formula, space group, method, zero-frequency electronic refractive index, high-frequency dielectric constant, 589 nm refractive index, Δn (long-wavelength limit), optical anisotropy Δn (589 nm), direct absorption onset at α = 1 μm⁻¹ [eV]
monoclinic TlBiP2Se6, P2_1/c, r²SCAN shifted to the HSE06 gap + spin-orbit coupling, 3.17, 10.0, 3.86, 0.105, 0.278, 1.58
monoclinic La2BiO5, C2, r²SCAN shifted to the HSE06 gap, 2.12, 4.51, 2.24, 0.051, 0.038, 2.57